Simulation summary

| formula | symmetry | method | result |
|---|---|---|---|
| scheelite-type potassium perrhenate | - | DFT-r2SCAN | average Bader volume of K 19.5 Å³; average Bader volume of Re 11.0 Å³; average Bader volume of O 17.7 Å³ |
| AlAu4Y5 | P4/mmm | DFT-r2SCAN | average Bader volume of Y 16.0 Å³; average Bader volume of Au 30.6 Å³; average Bader volume of Al 29.2 Å³ |
| AlCr3VS8 | R3m | DFT-r2SCAN | average Bader volume of Al 5.5 Å³; average Bader volume of Cr 9.5 Å³; average Bader volume of V 9.1 Å³; average Bader volume of S 24.3 Å³ |
| La3SiSb | Cmmm | r2SCAN+rVV10 | average Bader volume of La 27.3 Å³; average Bader volume of Si 33.1 Å³; average Bader volume of Sb 38.7 Å³ |
| Au3Y8Te4Se | R-3m | r2SCAN+rVV10 | average Bader volume of Y 16.4 Å³; average Bader volume of Au 37.3 Å³; average Bader volume of Te 39.9 Å³; average Bader volume of Se 33.0 Å³ |
| ordered Sr1.5Ca3.5Pt2 | C2/m | DFT-r2SCAN | average Bader volume of Sr 24.2 Å³; average Bader volume of Ca 20.5 Å³; average Bader volume of Pt 51.5 Å³ |
| La4Ca3O9 | R3 | DFT-r2SCAN | average Bader volume of Ca 13.3 Å³; average Bader volume of La 19.5 Å³; average Bader volume of O 17.9 Å³ |
| CsKHg2Sb2 | P-3m1 | r2SCAN+rVV10 | average Bader volume of Cs 41.0 Å³; average Bader volume of K 22.1 Å³; average Bader volume of Hg 34.4 Å³; average Bader volume of Sb 42.7 Å³ |